Compound  System  Functional  Shortest Y–N interatomic distance [Å]  Y–O distance [Å]
gaseous Y(NEtMe)2(OH)⁺  doublet, rearranged, cation of: bis(ethylmethylamido)(hydroxo)yttrium  ωB97X-D3(BJ)  2.091  1.988